Task: estimate the DFT-HSE06 result for triclinic Al3La5O18Ti3 [P-1, #2].
Answer: formation energy from the elements -3.4 eV per atom

Q: What does DFT-r2SCAN give for trigonal CNV6 [P312, #149]?
A: The formation energy from the elements is -0.5 eV per atom.

Task: estimate the DFT-r2SCAN result for cubic Ge2Pt [Fm-3m, #225].
Answer: formation energy from the elements -0.3 eV per atom

Task: estimate the DFT-HSE06 result for monoclinic Cu2In2S5Zn [Cm, #8].
Answer: formation energy from the elements -0.7 eV per atom

Q: What does r2SCAN+rVV10 give for Cs3Rb3In6Sb4Te8 [P-1]?
A: The formation energy from the elements is -0.7 eV per atom.

Task: estimate the DFT-r2SCAN result for ThMn7Pt24 [Pm-3m].
Answer: formation energy from the elements -0.6 eV per atom

Task: estimate the DFT-r2SCAN result for orthorhombic BaCsF3 [Pnma, #62].
Answer: formation energy from the elements -3.6 eV per atom

Q: What does DFT-r2SCAN give for orthorhombic HoLaO4SiTe [Pbcm, #57]?
A: The formation energy from the elements is -3.2 eV per atom.

Q: What does DFT-r2SCAN give for triclinic Hf31O64Ru [P1, #1]?
A: The formation energy from the elements is -3.7 eV per atom.

Task: estimate the DFT-r2SCAN result for monoclinic Ni5Pt3 [P2/m, #10].
Answer: formation energy from the elements -0.1 eV per atom

Task: estimate the r2SCAN+rVV10 result for La2Ga2Te [R-3m].
Answer: formation energy from the elements -1.3 eV per atom

Task: estimate the DFT-r2SCAN result for monoclinic Cs3O16Ti8 [Cm, #8].
Answer: formation energy from the elements -3.1 eV per atom

Q: What does DFT-r2SCAN give for PbTcO3 [C2/c]?
A: The formation energy from the elements is -1.5 eV per atom.

Task: estimate the r2SCAN+U result for rhombohedral Al2CeNdO6 [R32, #155].
Answer: formation energy from the elements -3.7 eV per atom

Q: What does r2SCAN+rVV10 give for Na2Sn3B3N3Se4 [P321]?
A: The formation energy from the elements is -0.9 eV per atom.

Q: What does DFT-HSE06 give for hexagonal As6Ca6Cu5Ir [P-62m, #189]?
A: The formation energy from the elements is -0.9 eV per atom.

Q: What does DFT-r2SCAN give for cubic LiSe8Sn4 [F-43m, #216]?
A: The formation energy from the elements is -0.5 eV per atom.

Task: estimate the DFT-r2SCAN result for tetragonal Ba3KO10Sn2Ta [I4mm, #107].
Answer: formation energy from the elements -2.7 eV per atom

Task: estimate the HSEsol result for monoclinic Cd7Mg8PoTe32Zn16 [Cm, #8] (no spin).
Answer: formation energy from the elements -0.6 eV per atom

Task: estimate the DFT-r2SCAN result for rhombohedral O3RhSc [R-3, #148].
Answer: formation energy from the elements -2.3 eV per atom

Task: estimate the B3LYP result for tetragonal Ge2Lu2O7.
Answer: formation energy from the elements -2.8 eV per atom

Q: What does r2SCAN+rVV10 give for Mn2AlN3 [P3m1]?
A: The formation energy from the elements is -0.8 eV per atom.

Q: What does DFT-PBEsol give for Sc2ZrTe4 [P21/m]?
A: The formation energy from the elements is -1.1 eV per atom.

Task: estimate the r2SCAN+rVV10 result for monoclinic Ga2MgTe4 [Pc, #7].
Answer: formation energy from the elements -0.6 eV per atom

Task: estimate the DFT-r2SCAN result for CuAl3 [Pmm2] (no spin).
Answer: formation energy from the elements 0.0 eV per atom

Q: What does DFT-r2SCAN give for tetragonal CaCr3Li4O12 [I-4, #82]?
A: The formation energy from the elements is -2.2 eV per atom.

Task: estimate the DFT-r2SCAN result for tetragonal AlNdO3 [I4/mcm, #140].
Answer: formation energy from the elements -3.6 eV per atom
As measured, AlNdO3 (perovskite, R-3c) has a formation enthalpy of -1794.1 kJ/mol (298 K).

Q: What does r2SCAN+U give for monoclinic CaFe16Ge7O32 [Cm, #8]?
A: The formation energy from the elements is -1.8 eV per atom.

Q: What does r2SCAN+rVV10 give for beta-CuGaO2?
A: The formation energy from the elements is -1.4 eV per atom.

Task: estimate the r2SCAN+rVV10 result for Ba2Ir9Al9 [Amm2].
Answer: formation energy from the elements -0.8 eV per atom

Q: What does DFT-r2SCAN give for trigonal Al3C3Y [P-31m, #162]?
A: The formation energy from the elements is -0.3 eV per atom.

Q: What does r2SCAN+rVV10 give for wurtzite InP [P63mc]?
A: The formation energy from the elements is -0.3 eV per atom.
In experiments on InP (cubic, F-43m), the formation enthalpy is -85 kJ/mol, or -0.44 eV/atom.